Relaxed structures from a DFT study of the aqueous cleavage of the Ge-Si bond of Ge(OH)-Si at a corner of a ten-atom cage cut from silicon and capped with H, as on a (111) face, with Si elsewhere (a cluster model of SiGe) by F⁻; 3 further explicit waters

They can include metastable forms and fragments. Learned potentials proposed many of the starting structures.

The reactants' complex (1 F, 1 Ge, 22 H, 4 O and 9 Si atoms, charge -1, singlet), relaxed in B3LYP-D4 in a continuum of water:
37
pbc="F F F"
O -2.516 1.322 -0.571
Ge -0.985 0.632 0.167
Si -1.619 -0.241 2.309
Si 0.3 -1.133 3.328
Si 1.915 0.553 3.58
Si 2.535 1.425 1.489
Si 3.386 -0.303 0.146
Si 1.794 -2.008 -0.122
Si 1.182 -2.845 1.984
Si -0.109 -1.147 -1.195
Si 0.652 2.369 0.455
F -2.132 1.923 -3.045
O -2.955 -0.357 -3.945
O -4.152 -0.776 -1.421
O 0.343 2.186 -3.78
H -2.352 1.603 -1.521
H -2.193 0.848 3.146
H -2.656 -1.294 2.136
H -0.057 -1.684 4.667
H 3.114 -0.013 4.258
H 1.376 1.644 4.439
H 3.585 2.468 1.68
H 4.61 -0.865 0.782
H 3.771 0.239 -1.187
H 2.38 -3.109 -0.942
H 2.378 -3.429 2.655
H 0.174 -3.929 1.822
H -1.134 -2.212 -1.36
H 0.252 -0.634 -2.545
H 0.079 3.446 1.308
H 1.018 2.959 -0.86
H -2.604 0.527 -3.633
H -2.169 -0.905 -4.087
H -3.798 -0.769 -2.337
H -3.642 -0.049 -0.997
H -0.601 2.074 -3.477
H 0.83 1.484 -3.325

The products' complex (1 F, 1 Ge, 22 H, 4 O and 9 Si atoms, charge -1, singlet), relaxed in B3LYP-D4 in a continuum of water:
37
pbc="F F F"
O 0.661 -2.899 2.436
Ge 0.682 -1.366 1.429
Si 0.289 -1.711 -0.91
Si -1.481 -0.4 -1.734
Si -2.852 0.574 -0.1
Si -1.584 1.861 1.393
Si -0.661 3.633 0.155
Si 0.558 2.928 -1.726
Si -0.65 1.382 -3.017
Si 2.603 2.026 -1.031
Si 0.037 0.635 2.575
F -1.502 -1.688 1.543
O 3.527 -3.634 0.37
O 2.586 -1.384 1.564
O -2.951 -3.455 0.304
H -0.275 -3.132 2.544
H -0.048 -3.151 -1.095
H 1.521 -1.44 -1.705
H -2.317 -1.24 -2.642
H -3.726 1.542 -0.833
H -3.761 -0.384 0.576
H -2.504 2.49 2.39
H -1.778 4.504 -0.312
H 0.221 4.468 1.018
H 0.86 4.121 -2.572
H 0.229 0.879 -4.111
H -1.791 2.099 -3.656
H 2.365 0.995 0.01
H 3.464 3.084 -0.438
H -0.542 0.225 3.885
H 1.215 1.502 2.865
H 2.805 -4.268 0.486
H 3.198 -2.806 0.811
H 3.337 1.392 -2.157
H 2.972 -0.612 1.124
H -2.326 -3.989 -0.206
H -2.386 -2.779 0.769

An intermediate (1 F, 1 Ge, 22 H, 4 O and 9 Si atoms, charge -1, singlet), relaxed in B3LYP-D4 in a continuum of water:
37
pbc="F F F"
O 0.746 -2.483 0.931
Ge -0.165 -0.885 0.598
Si 1.027 1.172 0.963
Si -0.005 2.917 -0.228
Si -2.324 2.907 0.14
Si -3.32 0.967 -0.731
Si -2.774 0.748 -3.002
Si -0.446 0.575 -3.219
Si 0.431 2.633 -2.515
Si 0.357 -1.155 -1.843
Si -2.564 -0.93 0.434
F -0.441 -0.951 2.687
O 3.4 -1.415 3.354
O 1.443 -3.373 3.653
O 3.398 -2.031 0.685
H 2.421 -2.224 0.693
H 1.151 1.557 2.396
H 2.412 1.018 0.43
H 0.548 4.229 0.225
H -2.603 3.003 1.601
H -2.931 4.106 -0.506
H -4.802 1.081 -0.583
H -3.288 1.92 -3.767
H -3.445 -0.467 -3.547
H -0.108 0.374 -4.661
H 1.905 2.68 -2.738
H -0.171 3.751 -3.295
H -0.204 -2.425 -2.406
H 1.83 -1.235 -2.101
H -3.263 -1.004 1.746
H -2.963 -2.138 -0.347
H 2.989 -0.544 3.465
H 2.157 -2.693 3.623
H 0.74 -2.67 1.892
H 1.899 -4.214 3.498
H 3.492 -1.263 0.102
H 3.47 -1.54 2.374

A reactant or product on its own (1 Ge, 16 H, 1 O and 9 Si atoms, singlet), relaxed in B3LYP-D4 in a continuum of water:
27
pbc="F F F"
O -2.942 -2.052 1.758
Ge -1.588 -1.069 0.973
Si 0.101 -0.525 2.595
Si 1.82 0.616 1.474
Si 0.957 2.573 0.504
Si -0.705 2.055 -1.072
Si 0.202 0.664 -2.733
Si 1.054 -1.309 -1.785
Si 2.706 -0.764 -0.207
Si -0.681 -2.491 -0.731
Si -2.475 0.941 -0.003
H -3.374 -1.546 2.464
H -0.486 0.329 3.663
H 0.617 -1.773 3.22
H 2.897 0.975 2.442
H 2.058 3.319 -0.167
H 0.388 3.451 1.565
H -1.208 3.313 -1.697
H -0.845 0.329 -3.738
H 1.299 1.386 -3.435
H 1.649 -2.16 -2.857
H 3.824 -0.055 -0.89
H 3.255 -2.009 0.4
H -1.745 -2.845 -1.709
H -0.166 -3.744 -0.117
H -3.544 0.594 -0.979
H -3.068 1.797 1.06

A reactant or product on its own (1 F, 1 Ge, 17 H, 1 O and 9 Si atoms, singlet), relaxed in B3LYP-D4 in a continuum of water:
29
pbc="F F F"
O 2.942 1.582 0.658
Ge 2.882 -0.188 0.282
F 4.65 -0.626 0.323
Si 2.203 -0.672 -1.988
Si -0.031 -1.397 -2.068
Si -1.489 0.44 -1.991
Si -1.231 1.619 0.018
Si -2.683 3.46 0.085
Si -1.678 0.177 1.815
Si -0.347 -1.76 1.787
Si -0.501 -2.855 -0.286
Si 1.906 -1.257 2.209
H 3.088 2.13 -0.13
H 3.118 -1.746 -2.455
H 2.428 0.553 -2.801
H -0.21 -2.13 -3.356
H -2.891 -0.052 -2.085
H -1.234 1.333 -3.154
H 0.178 2.087 0.109
H -2.419 4.383 -1.051
H -2.524 4.216 1.356
H -4.088 2.985 -0.009
H -3.106 -0.238 1.731
H -1.484 0.89 3.108
H -0.807 -2.685 2.864
H 0.438 -4.011 -0.31
H -1.885 -3.378 -0.459
H 2.091 -0.354 3.375
H 2.683 -2.506 2.422
